Computed values

unsupported 6-cation-layer HfO2 (001) slab cleaved from the monoclinic P21/c phase, after adsorption of 3 H2O per 26 Å² on each of the two surfaces / r2SCAN+rVV10 (remark: not checked against measurements) / average net Bader charge of surface H2O not coordinated to any cation: 0.00 e / avg. M–H2O bond length (surface H2O, bound to 1 cation): 2.34 Å / average net charge from Bader analysis of surface H2O coordinated to 1 metal center: 0.00 e
free-standing ZrO2 slab (parent phase: polar orthorhombic Pca21, orientation: (011), cation layers: 4), c-axis polarization, 38 Å² cell, 3 H2O added to each surface, 1 H⁺ relocated from the positively poled to the negatively poled surface / r2SCAN+rVV10 (remark: not checked against measurements) / mean Bader charge of H2O bound to no cations (at the polarization's negative face): 0.00 e / mean bond distance of H2O with 1 neighboring cation at the surface with negative polarization charge: 2.28 Å / average Bader charge of H2O coordinated to 1 cation on the negatively polarized surface: 0.01 e
a free-standing (100) film of 6 cation layers cut from antipolar orthorhombic (Pbca) Hf0.5Zr0.5O2, indexed on a 10.0 × 5.2 × 5.1 Å cell, Hf and Zr in alternate planes, with 3 H2O taken up on each face per 27 Å² cell / r2SCAN+rVV10 (remark: not checked against measurements; some molecules are loosely bound and turn easily; sensitive to the arrangement of H) / mean Bader charge of H2O bound to no cations (at the face with the higher vacuum level): 0.02 e